Task: estimate the DFT-PBE result for FeHfSi [Pnma, no. 62].
Answer: density of electronic states g(E) within roughly 0.4 eV on either side of the Fermi level 0.525 states/eV per atom

Task: estimate the DFT (LDA) result for WTaS₄ [P-6m2, no. 187].
Answer: density of electronic states g(E) within roughly 0.4 eV on either side of the Fermi level 0.334 states/eV per atom

Q: What does PW91 give for Pb substituting for Ta in NbTaC2 [P4/mmm] (1 in 8)?
A: The density of electronic states g(E) within roughly 0.4 eV on either side of the Fermi level is 0.354 states/eV per atom.

Q: What does DFT-PBE give for aluminum-site zinc (Zn_Al) in rock-salt AlAs (12.5% Zn-doped) (remark: doubtful: the k-mesh, or the interpolation on it, may be too coarse)?
A: The density of electronic states g(E) within roughly 0.4 eV on either side of the Fermi level is 0.424 states/eV per atom.